Computed values

At the r2SCAN level, the N interstitial in TiAl (P4/mmm) (most stable site, N next to 2 Al and 4 Ti) (remark: run without spin, though r2SCAN would give the crystal moments) shows a lowest of the three local vibrational mode energies of N (host atoms fixed) of 54 meV, a N vibrational energy ħω (middle of three modes, frozen host lattice) of 70 meV and a highest N vibrational frequency ħω in the rigid-lattice approximation of 70 meV.